DFT results

Within one-shot HSE06 on r2SCAN+rVV10 orbitals and geometries, a free-standing (001) film of 6 cation layers cut from antipolar orthorhombic (Pbca) Hf0.5Zr0.5O2 (indexed on a 10.0 × 5.2 × 5.1 Å cell, Hf and Zr in alternate planes, bare, doped with 2 Y for Hf and 1 O vacancy per 53 Å² cell, dopants in the second cation layer) (remark: not checked against measurements; includes a lasting rearrangement of the host) is found to have a solution energy (taking up bixbyite Y2O3 and giving off monoclinic HfO2) of -0.277 eV per Y.
a free-standing (111) slab of polar orthorhombic (Pca21) HfO$_{2}$ with 6 cation layers (polar axis ∥ c, per 1×2 cell of 90 Å²: 2 OH⁻ on the positive face, 2 H⁺ on the negative face, 2 Y-for-Hf substitutions, 1 O vacancy, with Y in the surface cation layer at the positive end of the polarization) was studied in r2SCAN+rVV10 (remark: not checked against measurements), where its solution energy (taking up bixbyite Y2O3 and giving off monoclinic HfO2) equals -1.128 eV per Y.
a free-standing (001) film of 6 cation layers cut from monoclinic (P21/c) ZrO2 (2×1 cell, bare, doped with 1 Y for Zr and 1 interstitial H per 54 Å² cell, dopants in the second cation layer) was studied in one-shot HSE06 on r2SCAN+rVV10 orbitals and geometries (remark: not checked against measurements), where its solution energy (taking up bixbyite Y2O3 and H2O and giving off monoclinic ZrO2) equals -0.553 eV per Y.